{"compound": "In2AlGaSe6", "space_group": "P-6m2", "method": "SevenNet-0 (machine-learned potential)", "shear modulus (VRH average) [GPa]": 6.04, "Hill-averaged Young's modulus [GPa]": 17.48, "single-crystal elastic constant C11 [GPa]": 63.15, "single-crystal elastic constant C12 [GPa]": 62.54, "single-crystal elastic constant C13 [GPa]": 39.87, "single-crystal elastic constant C33 [GPa]": 77.44}
{"compound": "Mn₄HgO₈", "space_group": "C2/m, No. 12", "method": "MACE-MPA-0 (machine-learned potential)", "remark": "doubtful", "shear modulus (VRH average) [GPa]": 18.18, "Hill-averaged Young's modulus [GPa]": 48.75, "Poisson's ratio (Voigt–Reuss–Hill average)": 0.341, "aggregate compressional wave velocity VP [km s⁻¹]": 4.753, "polycrystalline shear wave velocity [km s⁻¹]": 2.334, "Debye temperature from elastic constants [K]": 282.9}
{"compound": "zincblende SiGe", "method": "DFT-PBEsol", "shear modulus (VRH average) [GPa]": 56.27, "Hill-averaged Young's modulus [GPa]": 137.3, "single-crystal elastic constant C11 [GPa]": 137.7, "single-crystal elastic constant C12 [GPa]": 53.59, "single-crystal elastic constant C44 [GPa]": 68.40}
{"compound": "WCuAl₁₀", "space_group": "R-3, No. 148", "method": "PET-OMat-S (machine-learned potential)", "shear modulus (VRH average) [GPa]": 30.66, "Hill-averaged Young's modulus [GPa]": 83.68, "single-crystal elastic constant C11 [GPa]": 147.7, "single-crystal elastic constant C12 [GPa]": 77.62, "single-crystal elastic constant C13 [GPa]": 70.78, "single-crystal elastic constant C33 [GPa]": 201.6}